According to HSE06 on r2SCAN geometries, a Zn atom (bonded to 4 O; 3.24 Å from the defect) at interstitial H (charge +1; as a hydroxyl; nearest metals Ga at 2.3 Å, Ga at 2.7 Å, In at 2.8 Å, Zn at 2.9 Å and In at 3.0 Å) in a-InGaZnO4 cooled at a rate of 3 × 10¹² K/s (remark: such values missed their lab check; a learned potential made the glass; includes a lasting rearrangement of the glass) has a nuclear quadrupole coupling constant C_Q of ⁶⁷Zn of 37.8 MHz. At the optB88-vdW//r2SCAN+rVV10 level, the reaction MoCp2H2 → MoH2(C5H5)* + C5H5* (MoCp2H2 = bis(cyclopentadienyl)dihydridomolybdenum) on pristine C54-TiSi2(001) (1.57 nm² of surface per supercell) (remark: not checked against measurements; other bonds change too; the slab has a lower form) shows an energy change of reaction from isolated reactants to adsorbed products of -3.62 eV. At the r2SCAN on r2SCAN+rVV10 geometries level, a C atom (in C8H13Pt; bonded to H, 2 C and Pt; one of 4 alike) of the adsorbed product of the step Pt(MeCp)Me3 → Pt(MeCp)Me2* + Me* on 0.25 ML O(hcp)/Ru(0001)-(2×2) (θ = 0.99 nm⁻²) (remark: the product may have lower forms) shows a Bader charge on C in the ground state of -0.14 e, a final-state partial charge on C from Bader analysis, including the charge of the core hole of -1.24 e, a Bader electrons gained by the adsorbate upon core-hole creation (overestimates the charge transfer) of 0.68 and a difference between the highest and lowest initial-state C 1s shifts of like atoms of 0.35 eV. According to HSE06 ΔSCF on r2SCAN+rVV10 geometries, a Ta atom (in C8H24N4Ta; bonded to 4 N, and to O of the surface) of the adsorbed product of the step O-H* + Ta(NMe2)5 → O-Ta(NMe2)4* + HNMe2 on hydroxylated α-cristobalite SiO2(101) (single silanols, 4.9 OH/nm²) (θ = 0.61 nm⁻²) (remark: its lab check passed, but had no case like this; its calibration, in a metal, may not carry over; the product may have lower forms; less sure for a transition metal in a compound) has a Ta 4f7/2 BE (vs. E_vac of the adsorbate-free surface, one-point calibration to experiment) of 30.26 eV. At the rev-vdW-DF2 level, cleavage of hydrogen from surface-bound C2H4, with CH2CH and H both staying adsorbed, on Mo5Si3(110) terminated by silicon (remark: this method missed its lab check) shows a forward activation barrier from the adsorbed reactant of 0.78 eV and an apparent activation energy relative to the gas-phase reactant of -0.67 eV. According to B2GP-PLYP-D3(BJ)//ωB97X-D3(BJ), ion-pair dissociation of gaseous MoF into Mo⁺ and F⁻ by electron impact (remark: not checked against measurements) has a thermochemical reaction threshold ΔE(0 K) of 8.45 eV. According to PBE0-D3(BJ)//ωB97X-D3(BJ), the gas-phase dissociation ReO3(OMe) → ReO2(OMe) + O (remark: not checked against measurements) has a bond dissociation energy (BDE) at 0 K of 5.87 eV. At the RPBE level, an isolated W adatom on Ta(110) whose top layer contains Al at a fraction of 1/4 (remark: not checked against measurements; the added element's arrangement is assumed) shows a hopping barrier along the easiest diffusion direction of 1.422 eV and an exchange diffusion barrier with a surface atom of 1.419 eV. According to transition-state theory on r2SCAN+rVV10, the reaction Ru(EtCp)2 → Ru(EtCp)* + EtCp* (Ru(EtCp)2 = bis(ethylcyclopentadienyl)ruthenium) on hydroxylated monoclinic ZrO2(-111) with 4.5 bridging OH nm⁻² (1.33 nm² slab cell, gas phase at 10 Pa) (remark: this method missed its lab check on sticking probabilities; the saddle may be that of another motion; with estimated vibrations) has a log10 of the attempt frequency for reaction from the adsorbed state in s⁻¹ at 250 °C of 12.0 and a log k (base 10, k in s⁻¹) for the surface reaction from the adsorbed state at 250 °C of -11.0. At the ωB97X-D3(BJ) level, gaseous GeCl3(NEt2) (name: trichloro(diethylamino)germane) shows a Hirshfeld charge q(Ge) of 0.45 e, a least positive Hirshfeld partial charge among the chlorine atoms of -0.15 e, a maximum Hirshfeld atomic charge q_max(Cl) of -0.12 e and a total Hirshfeld charge of the N(C2H5)2 fragment of -0.05 e. At the rev-vdW-DF2//r2SCAN+rVV10 level, the reaction O-H* + Mo(NtBu)2(NMe2)2 → O-Mo(NtBu)2(NMe2)* + HNMe2 (Mo(NtBu)2(NMe2)2 = bis(tert-butylimido)bis(dimethylamido)molybdenum) at a full inhibitor layer of ethanol (bound by EtOH + OH* → C2H5O* + H2O; 5.4 per nm²), less one molecule per cell, on amorphous Al2O3 film surface with an areal OH density of 7.2/nm² (1.11 nm² of surface per supercell) (remark: not checked against measurements; one patch of a glass that a learned potential made; the slab has a lower form; the top may be a constrained point on the way into the layer) shows an E_TS − E(separated reactants) of 1.38 eV and a TS energy on the inhibited surface relative to that on the uninhibited surface, each at its best site of 2.27 eV. At the scalar-relativistic CCSD(T) level, the N + Ca system (two neutral atoms in free space) (lowest electronic state found, head-on collision, vs. center-of-mass energy) (remark: not checked against measurements) shows a distance of closest approach r_0 at E = 1 eV of 1.546 angstrom, a distance of closest approach r_0 at E = 3 eV of 1.412 angstrom, a distance of closest approach r_0 at E = 10 eV of 1.179 angstrom, a distance of closest approach r_0 at E = 100 eV of 0.738 angstrom, a distance of closest approach r_0 at E = 1000 eV of 0.3384 angstrom and a distance of closest approach r_0 at E = 3000 eV of 0.206 angstrom. At the LAK on r2SCAN geometries level, an O atom (bonded to 2 In and 1 Zn; 2.73 Å from the defect) at an O vacancy holding one H (charge -1; as H on metal; the missing O was bonded to 3 In and 1 Ga; nearest metals Ga at 1.6 Å, In at 2.2 Å, In at 2.4 Å, In at 2.5 Å and Ga at 3.4 Å) in amorphous In-Ga-Zn-O (In:Ga:Zn = 2:1:2) (remark: such values missed their lab check; a learned potential made the glass; the structure isn't a minimum in HSE06; it may ionize in a larger cell; metals trap two of the electrons, and in HSE06 such forms are almost never as stable as charge +1) shows a NQCC C_Q for ¹⁷O of 3.91 MHz. At the r2SCAN+rVV10 level, Gd–Ga co-doped polar o-phase ZrO2 (Pca2_1) with Gd on 6.25% and Ga on 6.25% of cation sites, compensated by vacancies on 3.12% of O sites (zero stress, one Zr28Gd2Ga2O62 special quasirandom structure (SQS)) (remark: not checked against measurements; 4f levels left out) shows a theoretical band gap E_g (counting any defect levels) of 4.0 eV. According to PBEsol + transition-state theory with r2SCAN vibrations, a native aluminum interstitial in AlRh (space group #221) (remark: the same calculation in r2SCAN missed its lab check on diffusion in compounds; a lower path may exist) has a log10 D_d (D_d in cm²/s, diffusivity of the defect itself, T = 300 °C) of -4.7. At the HSE06-D3(BJ)//r2SCAN+rVV10 with a ωB97M-V cluster correction level, the reaction SnCl2(g) + H* → SnHCl2* (insertion in a surface bond) at a surface Ge atom next to Ge on H-saturated Si(001)-(2×1) surface (simulation box cross-sectional area: 2.36 nm2) (remark: not checked against measurements) shows a barrier height ΔE‡ referenced to the adsorbed reactant state of 1.54 eV, a relative energy of the TS (separated reactants = 0) of 0.84 eV, a reverse barrier height of 1.56 eV and an overall barrier E_b (biggest climb from any state to a downstream state in the energy diagram) of 1.54 eV. At the DFT-HSE06 level, substitutional N at the O site in a-InGaZnO with In:Ga:Zn = 10:1:1 (oxygen position formerly bound to one gallium (1.84 Å) and two indium atoms (2.04, 2.14 Å)) (remark: a learned potential made the glass; not checked against measurements, and a related check on crystals missed; one site in one model) shows an incorporation energy of ½N2 into the O vacancy (initial charge 0, final charge -1, Fermi energy at the CBM, negative if exothermic) of 1.00 eV and an incorporation energy of ½N2 into the O vacancy (initial charge +2, final charge -1, Fermi energy at the CBM, negative if exothermic) of 1.12 eV. According to DFT-PBEsol, wurtzite Al0.67Sc0.33N with Lu on 4.17% of the cation sites (stress-free, one quasi-random Al30Sc16Lu2N48 cell, single domain) (remark: not checked against measurements) has a stress-form piezoelectric constant (e33) of 2.83 C/m², a stress-form piezoelectric constant (e31) of -0.79 C/m², a stress-form piezoelectric constant (e15) of -0.23 C/m² and an effective thin-film piezoelectric coefficient e31,f of -2.99 C/m². At the LAK on r2SCAN geometries level, an O atom (bonded to 1 Ga and 2 Zn; 3.52 Å from the defect) at an O vacancy holding one H (charge -1; as H on metal; the missing O was bonded to 2 Ga and 2 Zn; nearest metals Ga at 1.1 Å, Ga at 1.7 Å, Zn at 2.5 Å, Ga at 3.2 Å and Zn at 3.4 Å) in a-Ga-Zn-O (cation ratio Ga:Zn = 2:1) (remark: such values missed their lab check; a learned potential made the glass; metals trap two of the electrons, and in HSE06 such forms are almost never as stable as charge +1; includes a lasting rearrangement of the glass; the sign means little, as η is near 1) shows a NQCC C_Q for ¹⁷O of 2.67 MHz. According to r2SCAN+rVV10, one H2O molecule in amorphous carbon hydrogenated to 36 at.% H (model composition C96H54) (at one cell's bottleneck, in a ring of 28 C atoms, centred 1.41 Å from the nearest atom of the undisturbed glass, closest contact H to C 1.91 Å, at the transition state) (remark: the glass is a bond-switching model; for the intact gas, which may also react with the glass) has a rigid-host harmonic frequency ω of guest mode 7 (in descending order of frequency) of 250 cm-1 and a rigid-host harmonic frequency ω of guest mode 8 (in descending order of frequency) of 230 cm-1. At the harmonic transition-state theory on RPBE//rev-vdW-DF2 level, Si2H6(ads) → SiH3SiH2(ads) + H(ads) on TiSi(210) (Si termination, b < c < a setting) (remark: an adsorbate has partly split; the barrier may be far too high, as the path may not begin at the reactant's lowest pose) shows a log10 of the forward rate constant in s⁻¹ at 200 °C of 9.4, a log10 of the forward rate constant in s⁻¹ at 300 °C of 10.2 and a log10 of the forward rate constant in s⁻¹ at 400 °C of 10.8. At the ωB97M-V/C-PCM//B3LYP-D4 level, the aqueous cleavage of the Si-O bond of Si(OH)-O at a corner of the cage Si4O6, whose other corners bear H (a cluster model of SiO2) by water (neat H₂O, associative path, 3 added explicit H₂O) (remark: this method missed its lab check; the change with temperature is unreliable) shows a base-10 logarithm of the per-bond Eyring rate (s⁻¹) in neat water at 80 °C of 0.7 and a base-10 logarithm of the per-bond Eyring rate (s⁻¹) in neat water at 160 °C of 1.3. At the r2SCAN+rVV10 level, the reaction [O]* + MoCl5 → Cl* + [O]MoCl4 at a full inhibitor layer of CF3COOH (bound by CF3COOH → C2OF3* + O* + ½ H2; 3.9 per nm²) on clean Mo(110) (1.54 nm² of surface per supercell) (remark: not checked against measurements) shows an E_TS − E(separated reactants) of -0.03 eV, a transition-state energy relative to the adsorbed state of 0.69 eV, an energy change of reaction from isolated reactants to adsorbed products of -0.08 eV and an E(separated products) − E(separated reactants) of 0.54 eV. At the scalar-relativistic CCSD(T) level, the Na + W system (two neutral atoms in free space) (lowest electronic state found, head-on collision, vs. center-of-mass energy) (remark: not checked against measurements; lacks spin-orbit coupling, which matters here; less sure, as one determinant describes the pair poorly) shows a distance of closest approach r_0 at E = 1 eV of 2.054 angstrom, a distance of closest approach r_0 at E = 3 eV of 1.863 angstrom and a distance of closest approach r_0 at E = 10 eV of 1.567 angstrom.